Calculated properties

| Crystal | Symmetry | Theory | Real part of the dielectric function at 633 nm | ε″(633 nm) |
|---|---|---|---|---|
| YGe | Pnma, no. 62 | r2SCAN | 9.6 | 13 |
| AuRh2Se4 | Fd-3m | r2SCAN | 9.2 | 13 |
| Ba₂RhCu₃Sb₄ | P-4m2, no. 115 | r2SCAN | -2.2 | 7.9 |
| Bi₃Te₄ | C2/m, no. 12 | r²SCAN+rVV10 | 18 | 32 |